## SnGa2ZnAs4 in I-42m, No. 121
hybrid DFT (HSE06) results
net magnetic moment: 0.0 μB per atom

## Cu2CaSrLi2Si2S8 in P1, No. 1
DFT (r2SCAN) results
net magnetic moment: 0.0 μB per atom

## orthorhombic calcium stannate
hybrid DFT (HSE06) results
net magnetic moment: 0.0 μB per atom

## Pt13Co16 in I-43m, No. 217
DFT (r2SCAN) results
net magnetic moment: 1.3 μB per atom

## NiNb2Se6 in C2/m, No. 12
r²SCAN+rVV10 results
net magnetic moment: 0.0 μB per atom

## BeSi2C2 in P3m1, No. 156
DFT (r2SCAN) results
net magnetic moment: 0.0 μB per atom

## LiInO2 in I41/amd
DFT (r2SCAN) results
net magnetic moment: 0.0 μB per atom

## Ga3YLa2O9 in P3c1, No. 158
DFT (r2SCAN) results
net magnetic moment: 0.0 μB per atom